DFT results

Compound & Case & Functional & Remark & Result \\
\hline
bare W(110) & ordered monolayer of the sulfonic acid C6H6O3S (R-SO3H → RSO3* + ½ H2, R = phenyl) & r2SCAN+rVV10 on rev-vdW-DF2 geometries & this kind of calculation missed its lab check & surface coverage that minimizes the energy per molecule (out of 3.54, 4.04 and 4.72) 4.72 molecules/nm² \\
hydrogen-terminated silicon (111) surface with a single hydrogen atom on every outermost silicon atom & ordered monolayer of the alkene C8H8 (Si-H* + R-CH=CH2 → Si-CH2CH2R*, R = phenyl) & r2SCAN+rVV10 on rev-vdW-DF2 geometries & this kind of calculation missed its lab check & surface coverage that minimizes the energy per molecule (out of 3.13, 3.91 and 5.21) 3.91 molecules/nm² \\
(0001) face of bare cobalt & ordered monolayer of the phosphonic acid C12H27O3P (R-PO(OH)2 → RPO3* + H2, R = dodecyl) & optB88-vdW on rev-vdW-DF2 geometries & this kind of calculation missed its lab check & surface coverage that minimizes the energy per molecule (out of 3.17, 3.81 and 4.76) 4.76 molecules/nm² \\
(111) face of bare copper & ordered monolayer of the alkyne C12H5F17 (R-C≡CH → RCC* + ½ H2, R = 1H,1H,2H,2H-perfluorodecyl) & BEEF-vdW on rev-vdW-DF2 geometries & this kind of calculation missed its lab check & surface coverage that minimizes the energy per molecule (out of 2.6, 3.04 and 3.64) 3.64 molecules/nm² \\
bare Cu2O(111) & ordered monolayer of the phosphonic acid C4H11O3P (R-PO(OH)2 → RPO3H* + H*, R = butyl, H* on a surface anion) & rev-vdW-DF2 & this kind of calculation missed its lab check; a non-stoichiometric surface may be more stable; at one density or more, not every molecule is bonded to the surface; at one density or more, protons moved, so the layer isn't quite the equation's product; at one density or more, includes a rearrangement of the surface & surface coverage giving the lowest energy per molecule, out of 3.23 and 4.84 3.23 molecules/nm² \\
pristine (0001) face of the α polymorph of Al2O3 & ordered monolayer of the thiol C11H24OS (R-SH → RS* + H*, R = 11-hydroxyundecyl, H* on a surface anion) & r2SCAN+rVV10 on rev-vdW-DF2 geometries & this kind of calculation missed its lab check & surface coverage that minimizes the energy per molecule (out of 2.56, 3.41 and 5.11) 3.41 molecules/nm² \\
(0001) face of bare ruthenium & ordered monolayer of the alkyne C14H26 (R-C≡CH → RCC* + ½ H2, R = dodecyl) & optB88-vdW on rev-vdW-DF2 geometries & this kind of calculation missed its lab check & surface coverage that minimizes the energy per molecule (out of 3.97, 4.54 and 5.29) 3.97 molecules/nm² \\
bare m-HfO2(001) surface & ordered monolayer of the phosphonic acid C12H11O3P (R-PO(OH)2 → RPO3H* + H*, R = biphenyl-4-yl, H* on a surface anion) & optB88-vdW on rev-vdW-DF2 geometries & this kind of calculation missed its lab check; at one density or more, includes a rearrangement of the surface; at one density or more, protons moved, so the layer isn't quite the equation's product & surface coverage giving the lowest energy per molecule, out of 2.53 and 3.79 2.53 molecules/nm² \\